First-principles data

HSE06 on r²SCAN geometries predicts that an O atom (bonded to 3 Ga at 1.86 to 1.95 Å) (the highest in coupling of 3 such) in amorphous Ga2O3 (pristine, quenched model 1) (remark: such values missed their lab check; a learned potential made the glass) has a C_Q (e²qQ/h) of ¹⁷O of 6.38 MHz.
HSE predicts that La3Pd4Ge4 (Immm) (r²SCAN geometry, a < b < c setting) has a Sharvin conductance per unit area through the (001) plane of 0.237 ×10¹⁵ S/m², a Sharvin conductance per unit area through the (100) plane of 0.537 ×10¹⁵ S/m², a Sharvin conductance per unit area through the (010) plane of 0.411 ×10¹⁵ S/m², a Sharvin conductance per unit area through the (110) plane of 0.482 ×10¹⁵ S/m², a Sharvin conductance per unit area through the (101) plane of 0.534 ×10¹⁵ S/m² and a Sharvin conductance per unit area through the (011) plane of 0.409 ×10¹⁵ S/m².
scalar-relativistic PBE0 predicts that a single gas-phase pair of neutral Se and Au atoms (lowest-energy electronic solution found, head-on encounter, energy as E_CM) (remark: not checked against measurements) has a distance of closest approach at 1 eV of 1.842 Å, a distance of closest approach at 3 eV of 1.764 Å, a distance of closest approach at 10 eV of 1.612 Å, a distance of closest approach at 30 eV of 1.413 Å, a distance of closest approach at 100 eV of 1.164 Å and a distance of closest approach at 300 eV of 0.934 Å.
r²SCAN on r²SCAN+rVV10 geometries gives an N atom (bonded to 2 C and Ti; one of 3 alike) of intact adsorbed Ti(NMe2)4 on Si3N4 (amorphous, 4.3 NH2 + 4.3 NH per nm²) (coverage 0.86 × 10¹⁴ cm⁻²) (remark: one small patch, and a learned potential made the glass; the surface is metastable, as it has a lower form; partly dissociated, with a bond stretched by over 18%; a bond of the surface opens) a ground-state partial charge on N from Bader analysis of -1.24 e, a final-state Bader charge of N, including the core-hole charge of -1.18 e, an increase in the adsorbate's Bader electron population with the core hole (an overestimate of the charge transfer) of 0.12 and an initial-state N 1s CLS range over like atoms (max − min) of 0.29 eV.